Calculated properties

At the PBEsol on HSE06 geometries level, a C-vacancy complex (CGe–VGe) in Ge (at the measured lattice, charge -1, spin 1/2, about Cs symmetry, nucleus: Ge with 4 Ge at 2.44 to 2.48 Å, 3.55 Å from the atom with the most spin) (remark: sensitive to the k-mesh) shows a ∫(ρ↑ − ρ↓) dV over the atom's Voronoi cell of 0.033 electrons.
At the HSE level, Ni on Ti's site in anatase TiO2 in I41/amd (charge +1, spin 1/2, about Cs symmetry, nucleus: Ti with 6 O at 1.87 to 2.39 Å, 2.39 Å from the atom with the most spin) (remark: a lower, rearranged state exists) shows a ∫(ρ↑ − ρ↓) dV over the atom's Voronoi cell of -0.007 electrons, a net p-electron spin within the atom's projector augmented-wave sphere of -0.001 electrons and a d-projected spin magnetization within the atom's PAW sphere of -0.005 electrons.
According to r²SCAN on HSE06 geometries, the N-N pair (NO–NO) in hexagonal La$_2$O$_3$ (charge +2, spin 1, on the O site with 6 La at a mean 2.73 Å and the O site with 4 La at a mean 2.39 Å, about Cs symmetry, nucleus: La with 6 O at 2.32 to 2.83 Å and 2 N at 2.61 to 2.93 Å, 2.93 Å from the atom with the most spin) has a ∫(ρ↑ − ρ↓) dV over the atom's Voronoi cell of 0.037 electrons.
At the r²SCAN on HSE06 geometries level, the Al-O pair (AlC–OC) in C in Fd-3m (charge 0, spin 1/2, about Cs symmetry, nucleus: C with 4 C at 1.48 to 1.55 Å, 1.48 Å from the atom with the most spin, mean of 2 alike) shows a ∫(ρ↑ − ρ↓) dV over the atom's Voronoi cell of -0.005 electrons.
At the r²SCAN on HSE06 geometries level, Be on Al's site next to Sc on Al's site in wurtzite AlN in P63mc (charge 0, spin 1/2, about C1 symmetry, nucleus: Sc with 4 N at 2.04 to 2.08 Å, part of the defect, 3.78 Å from the atom with the most spin) shows a ∫(ρ↑ − ρ↓) dV over the atom's Voronoi cell of -0.001 electrons.
According to r²SCAN on HSE06 geometries, O on P's site next to a vacancy of Ga in zinc-blende GaP in F-43m (charge 0, spin 1, about C3v symmetry, nucleus: Ga with 4 P at 2.36 to 2.39 Å, 2.36 Å from the atom with the most spin, mean of 6 alike) has a ∫(ρ↑ − ρ↓) dV over the atom's Voronoi cell of 0.018 electrons.
According to HSE, Zn on Si's site next to interstitial Co in diamond cubic Si in Fd-3m (charge 0, spin 1/2, about Cs symmetry, nucleus: Co with 1 Zn at 2.40 Å and 9 Si at 2.46 to 2.84 Å, part of the defect and with the most spin) (remark: the ground state is unsure; may be spin-contaminated) has a ∫(ρ↑ − ρ↓) dV over the atom's Voronoi cell of 1.710 electrons, a PAW-sphere s spin population of the atom of 0.011 electrons, a net p-electron spin within the atom's projector augmented-wave sphere of 0.008 electrons and a d-projected spin magnetization within the atom's PAW sphere of 1.701 electrons.
At the DD-PBE0 on HSE06 geometries level, the Sc-C pair (Sc$_\text{Si}$–C$_\text{i}$) in 4H-SiC (4H polytype, charge 0, spin 1/2, on the quasi-cubic site of Si, about Cs symmetry, nucleus: Si with 4 C at 1.83 to 1.95 Å, 4.6 Å from the atom with the most spin) shows a ∫(ρ↑ − ρ↓) dV over the atom's Voronoi cell of 0.011 electrons.
According to PBEsol on HSE06 geometries, the Al-W pair (AlHf–WHf) in monoclinic HfO$_2$ in P2$_1$/c (charge -2, spin 3/2, about C1 symmetry, nucleus: Hf with 7 O at 2.02 to 2.27 Å, 3.36 Å from the atom with the most spin) has a ∫(ρ↑ − ρ↓) dV over the atom's Voronoi cell of 0.020 electrons.
According to r²SCAN on HSE06 geometries, the Ga-H pair (Ga$_\text{Hf}$–H$_\text{i}$) in ordered Hf$_{0.5}$Zr$_{0.5}$O$_2$ in Pc (polar orthorhombic phase, Hf and Zr in alternate (001) planes, charge +1, spin 1/2, about C1 symmetry, nucleus: Hf with 7 O at 2.02 to 2.23 Å, 2.02 Å from the atom with the most spin) (remark: a lower, rearranged state exists) has a ∫(ρ↑ − ρ↓) dV over the atom's Voronoi cell of -0.016 electrons.
According to r²SCAN on HSE06 geometries, the N-N pair (NO–NO) in InGaZnO$_4$ in P2/m (Ga and Zn ordered in rows, charge +1, spin 1/2, on the O site with 2 Ga and 2 Zn at a mean 1.99 Å and the O site with 2 Ga and 2 Zn at a mean 1.99 Å, about C2h symmetry, nucleus: N with 1 N at 1.39 Å, 1 Ga at 1.85 Å and 2 Zn at 2.27 to 2.29 Å, part of the defect and with the most spin, mean of 2 alike) has a ∫(ρ↑ − ρ↓) dV over the atom's Voronoi cell of 0.403 electrons.
According to r²SCAN on HSE06 geometries, Zr-site Ag (AgZr) in monoclinic ZrO$_2$ in P2$_1$/c (charge -2, spin 1/2, about C1 symmetry, nucleus: Zr with 7 O at 1.97 to 2.28 Å, 3.84 Å from the atom with the most spin) has a ∫(ρ↑ − ρ↓) dV over the atom's Voronoi cell of 0.009 electrons.
At the DD-PBE0 on HSE06 geometries level, the Hf-vacancy pair (HfY–VY) in cubic Y$_2$O$_3$ (charge -1, spin 1/2, on the Y site with 6 O at a mean 2.28 Å and the Y site with 6 O at a mean 2.28 Å, about C1 symmetry, nucleus: Y with 6 O at 2.23 to 2.32 Å, 2.3 Å from the atom with the most spin) (remark: this charge is never the stable one) shows a ∫(ρ↑ − ρ↓) dV over the atom's Voronoi cell of -0.006 electrons.
According to DD-PBE0 on HSE06 geometries, Si-site Ag (AgSi) in beta-Si$_3$N$_4$ (charge -2, spin 1/2, about Cs symmetry, nucleus: Si with 4 N at 1.67 to 1.74 Å, 3.06 Å from the atom with the most spin) has a ∫(ρ↑ − ρ↓) dV over the atom's Voronoi cell of 0.010 electrons.
At the PBEsol on HSE06 geometries level, the As-Ga pair (AsGa–GaAs) in GaAs (charge -1, spin 1/2, about C3v symmetry, nucleus: Ga with 4 As at 2.45 to 2.46 Å, 6.11 Å from the atom with the most spin, mean of 6 alike) (remark: this charge is never the stable one) shows a ∫(ρ↑ − ρ↓) dV over the atom's Voronoi cell of 0.011 electrons.
According to HSE, Hf-site Zn (ZnHf) in HfSiO$_4$ in I4$_1$/amd (charge -1, spin 1/2, about Cs symmetry, nucleus: Hf with 8 O at 2.08 to 2.30 Å, 2.16 Å from the atom with the most spin) (remark: this charge is never the stable one) has a ∫(ρ↑ − ρ↓) dV over the atom's Voronoi cell of -0.010 electrons, a net p-electron spin within the atom's projector augmented-wave sphere of -0.001 electrons and a d-projected spin magnetization within the atom's PAW sphere of -0.010 electrons.
At the DD-PBE0 on HSE06 geometries level, Sn-site Bi (BiSn) in rutile SnO$_2$ in P4$_2$/mnm (charge 0, spin 1/2, about D2h symmetry, nucleus: Sn with 6 O at 2.06 to 2.07 Å, 5.73 Å from the atom with the most spin, mean of 8 alike) shows a ∫(ρ↑ − ρ↓) dV over the atom's Voronoi cell of 0.001 electrons.
According to HSE, Be on B's site next to Si on B's site in h-BN in P63/mmc (at the measured lattice, charge +1, spin 1/2, about C1 symmetry, nucleus: Si with 4 N at 1.63 to 1.99 Å, part of the defect, 4.06 Å from the atom with the most spin) has a ∫(ρ↑ − ρ↓) dV over the atom's Voronoi cell of 0.000 electrons and a d-projected spin magnetization within the atom's PAW sphere of 0.001 electrons.
At the HSE level, the Mn-vacancy pair (MnGa–VGa) in GaN (charge +1, spin 2, about C1 symmetry, nucleus: Mn with 4 N at 1.68 to 1.86 Å, part of the defect and with the most spin) (remark: a state with opposed spins is lower; the ground state is unsure) shows a ∫(ρ↑ − ρ↓) dV over the atom's Voronoi cell of 2.189 electrons, a PAW-sphere s spin population of the atom of 0.015 electrons, a net p-electron spin within the atom's projector augmented-wave sphere of 0.002 electrons and a d-projected spin magnetization within the atom's PAW sphere of 2.139 electrons.
At the r²SCAN on HSE06 geometries level, Hf on Si's site next to S on O's site in alpha-quartz SiO2 in P3221 (charge +3, spin 1/2, about C1 symmetry, nucleus: Si with 3 O at 1.59 Å and 1 S at 2.34 Å, 2.34 Å from the atom with the most spin) shows a ∫(ρ↑ − ρ↓) dV over the atom's Voronoi cell of -0.003 electrons.
At the DD-PBE0 on HSE06 geometries level, the Ga-Si pair (GaGe–SiGe) in rutile GeO$_2$ (charge 0, spin 1/2, about Cs symmetry, nucleus: Si with 6 O at 1.74 to 1.84 Å, part of the defect, 1.84 Å from the atom with the most spin) shows a ∫(ρ↑ − ρ↓) dV over the atom's Voronoi cell of -0.011 electrons.